Simulation summary

Compound & Space group & System & Method & Remark & Result & experiment \\
\hline
rock-salt zinc(II) sulfide & - & - & revPBE & - & enthalpy of formation -0.5 eV per atom & ZnS (sphalerite, F-43m): formation enthalpy = -202.9 kJ/mol (298 K) \\
Pt2AgNiSi4 & Pm, monoclinic & - & r2SCAN & doubtful: it includes the strain energy of another functional's geometry & enthalpy of formation -0.3 eV per atom & - \\
ordered MgS0.5Se0.5 & F-43m, cubic & - & PW91 & - & relative energy vs. P-4m2 ordering 2.312 meV per atom & - \\
ordered W0.25Mo0.75O3 & Pm, monoclinic & +3.6% [100]/[001] shear strain & rev-vdW-DF2 & - & average nearest-neighbor distance ⟨dNN⟩ 1.778 Å; minimum distance from O to its nearest neighbors 1.680 Å; longest center-to-vertex distance in the O coordination polyhedron 1.955 Å & - \\
Co2NiCu2 & Imm2, orthorhombic & biaxially strained by +0.5% in the (010) plane & PBEsol & - & total magnetic moment per atom 0.8 μB per atom & - \\
ordered In1.5Al0.5BN3 & Cm, monoclinic & at p = 2.5 GPa & PBEsol & - & calculated direct band gap 0.677 eV & - \\
BaCdPF & P4/nmm, tetragonal & - & TPSS & - & calculated direct band gap 1.221 eV & - \\
Ti2Cl3I3 & Pm & +0.75% uniaxial strain along [010] & PBE+D3(BJ) & doubtful & N(E) within ~0.2 eV of EF 0.505 states/eV per atom; spin polarization near the Fermi level 32.63 % & - \\
ordered Ba0.5Ca0.5TiO3 & P4/mmm, tetragonal & - & rigid-ion Morse (force field) & - & mean atomic volume 12 Å3/atom & - \\
MoRhCo2 & P3m1, trigonal & - & PBEsol & - & lattice constant a 2.652 Å; c lattice constant 8.227 Å; volumetric mass density 10.49 g/cm3; average nearest-neighbor distance ⟨dNN⟩ 2.501 Å & - \\
ordered Cd0.75Zn0.25S0.5Se0.5 & P3m1, trigonal & - & SCAN & doubtful: it includes the strain energy of another functional's geometry & enthalpy of formation -0.8 eV per atom & - \\
La & Im-3m & - & PBE+D3(BJ)+SOC & - & calculated bandgap energy 0.0 eV & band gap = 0 eV (γ, metallic, no gap) \\
TiSe (titanium(II) selenide) & P63/mmc, hexagonal & lattice fixed to that of TiS & PBEsol & - & N(E) within ~0.2 eV of EF 0.480 states/eV per atom & - \\
Sc2Pb2S5 & - & two-dimensional crystal & HSE06 & - & ionization energy 6.6 eV & - \\
AgBiNCl & R3m, rhombohedral & - & rev-vdW-DF2 & - & mean atomic volume 20 Å3/atom & - \\
Li3CuB4C4 & P2/m, monoclinic & +3% axial strain in the [001] direction & PBE & - & longest center-to-vertex distance in the B coordination polyhedron 1.602 Å; mean strain normal to the load axis -0.578 % & - \\